## gas-phase dissociation Ti(C5Me5)(OMe)2 → Ti(C5Me5)(OMe) + OCH3
PBE0-D3(BJ)//ωB97X-D3(BJ) results
remark: not checked against measurements
ΔE_diss(0 K): 4.32 eV

## gaseous TiCl4(NH3)⁺, doublet, cation of: amminetetrachlorotitanium
ωB97X-D3(BJ) results
minimum Ti–Cl distance between central atom and ligand: 2.123 Å
longest center-to-ligand Ti–Cl distance: 2.320 Å
interatomic distance d(Ti-N): 2.154 Å
Cl-Ti-Cl bond angle (min.): 66 °
largest ∠Cl–Ti–Cl: 124 °
minimum Cl-Ti-N angle: 84 °

## Ir(CH2CHCH2)(CH2CHCH) adsorbed on the Al/Ir termination of IrAl(110)
rev-vdW-DF2 results
remark: this method missed its lab check
formation energy w.r.t. Ir(s) + CH4(g) + H2(g): 4.98 eV

## bare (100)-oriented silicon surface with asymmetric dimers in a primitive (2×2) pattern, Si atom (in C3H9Si; bonded to 3 C, and to Si of the surface) of the adsorbed product of the step SiMe3(NMe2) → SiMe3* + NMe2*, coverage 0.85 × 10¹⁴ cm⁻²
r²SCAN ΔSCF on r²SCAN+rVV10 geometries results
remark: not checked against measurements; the product may have lower forms
Si 2p3/2 core-electron binding energy shift (ΔCEBE) from Si attached to N and 3 C in an isolated Me3SiNMe2 molecule: -0.92 eV
initial-state part of the Si 2p3/2 shift (relative to Si bonded to N and 3 C in gaseous SiMe3(NMe2)): 1.09 eV
final-state (screening) part of the Si 2p3/2 shift (relative to Si bonded to N and 3 C in gaseous SiMe3(NMe2)): -2.01 eV

## C49 HfSi2 [Cmcm]
r²SCAN + Boltzmann transport results
remark: this method missed its lab check
λ_a at 295 K, electron mean free path from (ρλ)_a/ρ_ph,a: 14.3 nm
electron mean free path λ along b at 295 K, from the ρλ product and the phonon-limited resistivity: 11.3 nm
λ_c at 295 K, electron mean free path from (ρλ)_c/ρ_ph,c: 14.1 nm
current-weighted electron mean free path along the a axis at 295 K: 16.0 nm
current-weighted electron MFP along b at 295 K: 12.2 nm
λ_e along c (current-weighted, T = 295 K): 15.5 nm

## AlN(0001) slab with a mixed top termination of 75% Al–NH2 and 25% Al–NH3, C atom (in C4HF5; bonded to 2 F and C) of reacted hexafluorobutadiene (split into C4HF5 (with H from the slab, on N) and F (with no bond to the surface)), coverage 1.00 × 10¹⁴ cm⁻²
HSE06 ΔSCF on r²SCAN+rVV10 geometries results
remark: its lab check passed, but had no case like this; the slab has an unscreened polarization field; the slab's own field lowers the top's lines by roughly 0.55 eV against the substrate's; other products may be lower
carbon 1s ionisation energy referred to the adsorbate-free surface's vacuum level after calibration against a single measured line: 293.43 eV

## bare Cu(111) slab, reaction HfCpCl3 → Hf(C5H5)Cl2* + Cl* (HfCpCl3 = trichloro(cyclopentadienyl)hafnium) at a full inhibitor layer of butanethiol (bound by BuSH → C4H9S* + ½ H2; 6.1 per nm²), less one molecule per cell,, 1.48 nm² periodic slab, gas held at 10 Pa
transition-state theory on optB88-vdW//r²SCAN+rVV10 results
remark: not checked against measurements; a product has no bond to the surface, and might desorb; the product can fall back, so it assumes a further step that takes 1 s; with estimated vibrations
log10 of the site-normalized net reaction rate in s⁻¹ at 150 °C, with competing channels neglected: -26.5
log10 of the site-normalized net reaction rate in s⁻¹ at 250 °C, with competing channels neglected: -22.6
log10 of the site-normalized net reaction rate in s⁻¹ at 350 °C, with competing channels neglected: -21.1

## pair of neutral Ni and Re atoms in vacuum, lowest electronic state found, unrestricted calculation
scalar-relativistic LDA results
remark: unlike r2SCAN's
net number of unpaired electrons at 1.1 Å: 1
net number of unpaired electrons at 1.4 Å: 3

## β-silicon nitride, V_N, charge +2, spin 1/2, on the N site with 3 Si at a mean 1.73 Å, about Cs symmetry, nucleus: Si with 3 N at 1.68 Å, 3.49 Å from the atom with the most spin
r²SCAN on HSE06 geometries results
remark: this charge is never the stable one; the isotropic part lacks core polarization
isotropic HFCC of ²⁹Si: -106 MHz
b(²⁹Si) (A∥ = a + 2b): -14.0 MHz

## interstitial H in amorphous Ga-Zn-O with an Ga/Zn atomic ratio of 1/2, structure 3, 156 atoms per cell
r²SCAN + transition-state theory results
remark: a learned potential made the glass; the activation energy is too high, to judge by measurements
log D (base 10, D in cm²/s) at 100 °C with E_F pinned at the CBM and trapping in the -1 charge state: -17.8
log D (base 10, D in cm²/s) at 200 °C with E_F pinned at the CBM and trapping in the -1 charge state: -14.2
log D (base 10, D in cm²/s) at 300 °C with E_F pinned at the CBM and trapping in the -1 charge state: -11.9
log D (base 10, D in cm²/s) at 400 °C with E_F pinned at the CBM and trapping in the -1 charge state: -10.3

## first transition state in the aqueous cleavage of the Si-Si bond of SiH(SiH3)(OH)-SiH3 (a cluster model of silicon) by HF2⁻, 3 further explicit waters, etchant at 1 mol/L, associative path; at this point: Si-F forms and 2 H transfers
B3LYP-D4/C-PCM results
Si(central)–Si(leaving) bond length: 2.391 Å
abs(ν_imag): 136 1/cm
Si-F distance (forming bond): 2.170 Å
forming bond–leaving group bond angle: 179 °

## amorphous form of InGaZnO4, Ga atom (bonded to 5 O; to 4 O without the defect; 2.53 Å from the defect) (the higher in coupling of 2 such) at interstitial H (charge -1; as a hydroxyl; nearest metals Ga at 2.5 Å, Ga at 2.5 Å, Ga at 2.8 Å, Ga at 2.9 Å and In at 3.0 Å)
HSE06 on r²SCAN geometries results
remark: such values missed their lab check; a learned potential made the glass; metals trap two of the electrons, and in HSE06 such forms are almost never as stable as charge +1; includes a lasting rearrangement of the glass
⁷¹Ga quadrupolar coupling constant C_Q: 16.2 MHz

## bare TiN(100), reaction ethanedithiol → C2H5S2* + H* (by S-H scission, on the surface's metal atoms; ethanedithiol = 1,2-ethanedithiol), 1.16 nm² cell, gas at 10 Pa
transition-state theory on rev-vdW-DF2//r²SCAN+rVV10 results
remark: this method missed its lab check on sticking probabilities; a structure isn't fully relaxed; assumes that the H is carried off; its electronic state is in doubt; with estimated vibrations
log10 of the site-normalized net reaction rate in s⁻¹ at 150 °C, with competing channels neglected: 4.3
log10 of the site-normalized net reaction rate in s⁻¹ at 250 °C, with competing channels neglected: 3.8
log10 of the site-normalized net reaction rate in s⁻¹ at 350 °C, with competing channels neglected: 3.2
log10 of the site-normalized net reaction rate in s⁻¹ at 450 °C, with competing channels neglected: 2.7

## the gas-phase dissociative ionization e⁻ + AuMe(N2) → Au(N2)⁺ (rearranged) + CH3 + 2 e⁻
r²SCAN-D4//ωB97X-D3(BJ) results
remark: not checked against measurements
minimum energy thermochemically required for the reaction at 0 K: 11.63 eV

## fourth intermediate in the aqueous cleavage of the Si-N bond of SiH(NH2)2-NHSiH3 (a cluster model of hydrogen-rich nitride or polysilazane) by acid hydrolysis with H3O⁺, 3 further explicit waters, etchant at 1 mol/L, associative path; at this point: adduct
B3LYP-D4/C-PCM results
distance between the central Si and the leaving N: 1.799 Å

## pre-reactive complex in the gas-phase reaction of MoO2Br2 with B(OH)(OSiH3)2 to give MoO(OB(OSiH3)2)(OH)Br2, singlet; second reactant: a molecular model of boron's hydroxyl; surface modeled: silica
ωB97X-D3(BJ) results
entropy relative to the separated reactants at 298 K and 1 bar: -175.0 J/(mol K)
Hirshfeld charge of the first reactant fragment: -0.02 e

## H_i in a-In-Ga-Zn-O (In:Ga:Zn = 3:2:1), Δμ = 0 relative to ½H2, E_F = CBM, sample 4 with 174 atoms
HISS results
remark: a learned potential made the glass; not checked against measurements
ΔE_f of the most stable configuration among the sites, q = +1: -1.06 eV
ΔE_f(q = -1) at the lowest-energy site, with q = -1 limited to the hydride: 0.31 eV
formation energy of a hydroxyl with two nearby trapped electrons at the most stable site in charge state -1: 0.02 eV

## pseudomorphic Si0.5Ge0.5(001)-2×1 on the Si lattice (−2.0% strain), with co-adsorbed H on sites surrounding the reaction site, reaction SiH2Cl2(g) → SiH2Cl* + Cl* (dissociative adsorption) at the two atoms of one dimer (bare Ge and bare Ge), 2.36 nm² simulation cell
r²SCAN+rVV10 results
remark: one random arrangement of the alloy
new Si-Ge bond length in the product: 2.37 Å
new Cl-Ge bond length in the product: 2.19 Å

## gas-phase dissociative electron attachment e⁻ + GaH2(NEtMe) → GaH2⁻ + NEtMe
r²SCAN-D4//ωB97X-D3(BJ) results
remark: not checked against measurements
minimum energy thermochemically required for the reaction at 0 K: 2.08 eV

## gas-phase reaction Co(MeCp)(C2H4)2 + H2 → CoH(C2H4)2 + MeCpH
transition-state theory on PBE0-D3(BJ) results
remark: not checked against measurements; the products need a change of spin; a lower saddle may have been missed; oxidative addition wasn't searched
log10 of the effective first-order rate constant in s⁻¹ for 100 Pa of coreactant at 200 °C: -15.4
log10 of the effective first-order rate constant in s⁻¹ for 100 Pa of coreactant at 300 °C: -11.8
log10 of the effective first-order rate constant in s⁻¹ for 100 Pa of coreactant at 400 °C: -9.3

## polar Pca2₁ phase of ZrO2 with 3.12 cat.% Ba and compensating vacancies on 1.56% of O sites, in-plane cell vectors of the polar phase's (111) plane scaled by -1% biaxial strain, own orientation of lowest energy, one special quasi-random Zr31BaO63 cell
r²SCAN results
remark: not checked against measurements
film energy relative to the polar orthorhombic phase (Pca2_1) film: 0.0 meV per formula unit

## the gas-phase dissociative electron attachment e⁻ + AsS2 → AsS⁻ + S
ωB97M-V//ωB97X-D3(BJ) results
remark: not checked against measurements
minimum energy thermochemically required for the reaction at 0 K: 0.90 eV

## GaN:S (P6₃mc) with [S] = 6.1×10²⁰ cm⁻³ (1.39% of N sites), regularly spaced neutral dopants, constrained to the pristine r2SCAN cell, no SO coupling
LAK on r²SCAN geometries results
remark: not checked against measurements
E_F − E_C: 0.921 eV

## polar orthorhombic (Pca21) Hf0.5Zr0.5O2 with In on 12.5% of the cation sites and Ta on 12.5% of the cation sites, relaxed lattice parameters and positions (zero stress), one Hf12Zr12In4Ta4O64 SQS, no configurational averaging
r²SCAN results
remark: not checked against measurements
Hill average of the bulk modulus, K_H: 185 GPa
Hill average of the shear modulus, μ_H: 102 GPa

## gaseous Cu(acac)(CNMe)⁺, cation of: (acetylacetonato)(methyl isocyanide)copper
ωB97M-V//ωB97X-D3(BJ) results
lowest-energy spin multiplicity: 2

## monoclinic (P21/c) Hf0.5Zr0.5O2 with Sr on 9.38% of the cation sites and compensating vacancies on 4.69% of the O sites, stress-free, one quasi-random Zr15Hf14Sr3O61 cell
r²SCAN results
remark: not checked against measurements
energy relative to the polar o-phase (Pca2_1): -27.3 meV per formula unit

## the reaction SiN(CH3)2* → N(CH3)2* + Si* on Ru/Si-terminated CsCl-type RuSi(110)
r²SCAN+rVV10//rev-vdW-DF2 results
remark: the same calculation in rev-vdW-DF2 missed its lab check
transition-state energy relative to the adsorbed reactant: 1.48 eV

## an adlayer of OH on Mo/N-terminated β-Mo2N(001), 1.08 nm² cell
optB88-vdW//rev-vdW-DF2 results
remark: not checked against measurements
adsorbate formation energy averaged over the layer, 12.0 nm⁻², with chemical potentials set by H2O(g) and H2(g): -1.09 eV
adsorbate formation energy averaged over the layer, 13.0 nm⁻², with chemical potentials set by H2O(g) and H2(g): -0.96 eV
adsorbate formation energy averaged over the layer, 14.8 nm⁻², with chemical potentials set by H2O(g) and H2(g): -0.74 eV
adsorbate formation energy averaged over the layer, 16.7 nm⁻², with chemical potentials set by H2O(g) and H2(g): -0.51 eV

## atomic fluorine adsorbed on ruthenium (0001) with SiF preadsorbed at 7.9 per nm², periodic surface cell of 1.02 square nanometres
rev-vdW-DF2 results
remark: the layer has a lower arrangement that the search missed; the search may have missed a lower arrangement of the layer
net adsorbate charge (Bader partitioning of the electron density): -0.67 e
adsorption-induced work function change: 0.18 eV
highest harmonic vibrational frequency of the adsorbate: 394 1/cm

## amorphous In-Ga-Zn oxide (In:Ga:Zn = 2:1:1), H atom (neighbours Ga at 1.60 Å (which has 3 O), In at 2.14 Å (5 O); nearest O at 2.54 and 2.58 Å) at interstitial H (charge -1; as H on metal; nearest metals Ga at 1.6 Å, In at 2.1 Å, Ga at 2.9 Å, Ga at 3.3 Å and Ga at 3.7 Å)
HSE06 on r²SCAN geometries results
remark: such values missed their lab check, which had only other elements; a learned potential made the glass; usually not the lowest form at this charge; includes a lasting rearrangement of the glass
quadrupolar coupling C_Q(²H): 0.066 MHz
asymmetry parameter η of the electric field gradient tensor: 0.29

## second transition state in the aqueous cleavage of the Si-F bond of Si(SiH3)3-F (a cluster model of silicon after a halogen's etch) by NH3, 3 further explicit waters, etchant at 1 mol/L, associative path; at this point: Si-F breaks
ωB97M-V/SMD//B3LYP-D4 results
Wiberg bond order between the central Si and the leaving F: 0.15
IAO partial charge of the central Si: 0.46 e
intrinsic atomic orbital (IAO) charge of the departing fluorine: -0.71 e

## stack of amorphous HfO2 and amorphous SiO2 between TiN(001) electrodes with 1.7 more O per nm², interface 2 (with the amorphous SiO2)
LAK results
remark: one small model of the interface; the same calculation in HSE06 failed its lab check on electron barriers
hole Schottky barrier height at the metal/oxide interface: 3.68 eV